Compound, Symmetry, Case, Method, Remark, Result
W₂SSe₃, "P3̄m1, #164", "neutral W vacancy defect (next to 6 Se), 36-atom cell", PBE+D3(BJ), -, computed gap between filled and empty levels 0.000 eV
HfTe₅ (hafnium pentatelluride), "Cmcm, #63", "neutral Hf vacancy defect, 36-atom cell", DFT-HSE06, "doubtful: the step to a band edge, which was taken from another method's bands, may not hold here", computed gap between filled and empty levels 0.000 eV
rocksalt cadmium(II) oxide, -, "F substitutional on O, 1 in 16", PBE+D3, -, computed gap between filled and empty levels 0.000 eV
Y₂Sc₃AlN₆, "P3m1, #156", "Ba substitutional on Y (site 2 of 2), 25% Ba", DFT-PBE, -, computed gap between filled and empty levels 0.000 eV
SnPtS₂Se₂, "P3m1, #156", "neutral Sn self-interstitial, 24-atom cell", optB88-vdW, -, computed gap between filled and empty levels 0.000 eV
TlIn3N4, P3m1, -, PBE+D3, -, computed gap between filled and empty levels 0.000 eV
Hg₄S₂TeSe, "P4̄m2, #115", -, revPBE+D3, -, computed gap between filled and empty levels 0.000 eV
Na5ReO6, C2/m, "Mg substituting for Na (site 1 of 3), 20% Mg", DFT (LDA), -, computed gap between filled and empty levels 0.000 eV
α-silicon nitride, -, "neutral H interstitial, 28-atom cell", GFN1-xTB (tight binding), -, computed gap between filled and empty levels 0.000 eV
WMo₂Ge₆, "C222, #21", -, DFT (LDA), -, computed gap between filled and empty levels 0.000 eV
SiGe₅, "I4̄m2, #119", "neutral Ge vacancy defect (site 3 of 3), 30-atom cell", GFN1-xTB (tight binding), -, computed gap between filled and empty levels 0.000 eV
MnSe (manganese(II) selenide), "R3̄m, #166", "Ga substitutional on Mn, 1 in 14", DFT-PBEsol, -, computed gap between filled and empty levels 0.068 eV
K2SnO3, Pnma, "neutral Sn vacancy, 24-atom cell", DFT-HSE06, -, computed gap between filled and empty levels 1.050 eV; net spin moment of the cell 2 μB; largest spin moment on one atom 0.457 μB
Ge₃Si, "P3m1, #156", "neutral antisite Ge on the Si sublattice (site 2 of 2), 32-atom cell", GFN1-xTB (tight binding), -, computed gap between filled and empty levels 0.096 eV
Pb₂Bi₂Te₅, "P3̄m1, #164", "Al substitutional on Pb, 1 in 8", rVV10, -, computed gap between filled and empty levels 0.000 eV
Mo₄S₃Se₃Te₂, "P3m1, #156", "neutral antisite Se on the S sublattice (site 1 of 3), 36-atom cell", optB88-vdW, -, computed gap between filled and empty levels 0.151 eV
Pb5S4Se, C2/m, -, DFT-PBEsol, -, computed gap between filled and empty levels 0.180 eV
SiGe, "P6̄m2, #187", -, GFN1-xTB (tight binding), -, computed gap between filled and empty levels 0.122 eV
WMoS₄, "P6̄m2, #187", "Sb substitutional on Mo, under +2.25% of biaxial strain in the (0001) plane, 25% Sb", DFT-r2SCAN, -, computed gap between filled and empty levels 0.000 eV
In₅NP₂As₂, "R3m, #160", "Se substitutional on P (site 2 of 2), 25% Se", DFT-PBEsol, -, computed gap between filled and empty levels 0.000 eV
GeSi₅, "P3̄m1, #164", "neutral Cu interstitial, 48-atom cell", B3LYP, -, computed gap between filled and empty levels 0.000 eV
SrCaPBr, "P4/mmm, #123", -, rSCAN, -, computed gap between filled and empty levels 0.113 eV
SbInSe₂Te, "R3m, #160", -, DFT (LDA), -, computed gap between filled and empty levels 0.072 eV
MoWO6, P4mm, "P substituting for O (next to 1 W), under +1.5% of biaxial strain in the (001) plane, 8.33% P", DFT-PBEsol, "doubtful: the moment doesn't fit the electron count, so bands are partly filled on this k-mesh", computed gap between filled and empty levels 0.000 eV